Calculated properties

KAlH4 in I41/a by DD-RSH-CAM => computed Eg 7.9 eV
TiFeBe₄ in Cmmm by r2SCAN => formation energy per atom -0.1 eV atom⁻¹